| compound | system | method | highest occupied level of the slab (before the step, relative to vacuum) [eV] | lowest unoccupied level of the slab (before the step, relative to vacuum) [eV] | change in the cell's outward dipole (at the transition state, from the surface before the step) [e Å] |
|---|---|---|---|---|---|
| α-cristobalite SiO2(101) with 4.9 single silanols per nm² | etch step (*CH2)2(*O)SiF + H2O(g) → (*CH2)2SiF(OH) + *OH (H2O breaking the Si-O back bond; CH2 in place of two of the site's O neighbours), 1.63 nm² cell | r²SCAN+rVV10 | -7.67 | -1.38 | 0.13 |